First-principles data

Ba3LaBC25F5 (P1) / r2SCAN / elongation of the equilibrium crystal habit 1.07 / Wulff shape flatness 8.02 / largest {hkl} Wulff area fraction 72 % / weighted surface energy of the Wulff shape 0.62 J/m^2 / particle sphericity from the Wulff construction 0.49
La2ZnRhO6 (P21/c) / r2SCAN / elongation of the equilibrium crystal habit 1.05 / Wulff shape flatness 1.01 / largest {hkl} Wulff area fraction 24 % / weighted surface energy of the Wulff shape 1.31 J/m^2 / energy of formation of a 5 nm nanocrystal -2.375 eV/atom / particle sphericity from the Wulff construction 0.95
hexagonal Mg3Mo6O16Rb2 (P6_3/mmc) / r2SCAN (remark: with most of the surface rearranged) / elongation of the equilibrium crystal habit 1 / Wulff shape flatness 2.79 / largest {hkl} Wulff area fraction 59 % / weighted surface energy of the Wulff shape 0.74 J/m^2 / energy of formation of a 5 nm nanocrystal -2.204 eV/atom / particle sphericity from the Wulff construction 0.76
hexagonal B42KMg12Sc12 (P6/mmm) / r2SCAN+rVV10 / elongation of the equilibrium crystal habit 1 / Wulff shape flatness 6.5 / largest {hkl} Wulff area fraction 78 % / weighted surface energy of the Wulff shape 0.78 J/m^2 / energy of formation of a 5 nm nanocrystal -0.415 eV/atom / particle sphericity from the Wulff construction 0.55
orthorhombic O12VW4 (Immm) / r2SCAN (remark: with most of the surface rearranged) / elongation of the equilibrium crystal habit 1.17 / Wulff shape flatness 1.32 / largest {hkl} Wulff area fraction 63 % / weighted surface energy of the Wulff shape 0.89 J/m^2 / energy of formation of a 5 nm nanocrystal -2.159 eV/atom / particle sphericity from the Wulff construction 0.91
monoclinic double perovskite strontium gadolinium tantalate / r2SCAN+rVV10 / elongation of the equilibrium crystal habit 1.01 / Wulff shape flatness 1.02 / largest {hkl} Wulff area fraction 24 % / weighted surface energy of the Wulff shape 1.36 J/m^2 / energy of formation of a 5 nm nanocrystal -3.331 eV/atom / particle sphericity from the Wulff construction 0.94
triclinic Be11Cs2Hf12HgNiTe12 (P1) / r2SCAN+rVV10 / elongation of the equilibrium crystal habit 1.06 / Wulff shape flatness 4.37 / largest {hkl} Wulff area fraction 67 % / energy of formation of a 5 nm nanocrystal -0.541 eV/atom
orthorhombic Bi18KLa4Ti12 (Fmm2) / r2SCAN+rVV10 / elongation of the equilibrium crystal habit 1.04 / Wulff shape flatness 3.67 / largest {hkl} Wulff area fraction 66 % / weighted surface energy of the Wulff shape 0.48 J/m^2 / energy of formation of a 5 nm nanocrystal -0.405 eV/atom / particle sphericity from the Wulff construction 0.69
Gd2MoO6 (C2/c) / r2SCAN / elongation of the equilibrium crystal habit 1.16 / Wulff shape flatness 1.05 / largest {hkl} Wulff area fraction 27 % / weighted surface energy of the Wulff shape 0.94 J/m^2 / energy of formation of a 5 nm nanocrystal -3.046 eV/atom / particle sphericity from the Wulff construction 0.92
monoclinic C15LiNb10S6Ta6Ti2 (C2/m) / r2SCAN / elongation of the equilibrium crystal habit 1.12 / Wulff shape flatness 6.35 / largest {hkl} Wulff area fraction 78 % / weighted surface energy of the Wulff shape 0.61 J/m^2 / energy of formation of a 5 nm nanocrystal -0.776 eV/atom / particle sphericity from the Wulff construction 0.52
BaLaPd2 (P4/mmm) / r2SCAN / elongation of the equilibrium crystal habit 1 / Wulff shape flatness 1.12 / largest {hkl} Wulff area fraction 27 % / weighted surface energy of the Wulff shape 0.69 J/m^2 / energy of formation of a 5 nm nanocrystal -0.553 eV/atom / particle sphericity from the Wulff construction 0.95
orthorhombic SSeZr (Imma) / r2SCAN+rVV10 / elongation of the equilibrium crystal habit 1.03 / Wulff shape flatness 1.01 / largest {hkl} Wulff area fraction 42 % / weighted surface energy of the Wulff shape 0.70 J/m^2 / energy of formation of a 5 nm nanocrystal -1.530 eV/atom / particle sphericity from the Wulff construction 0.90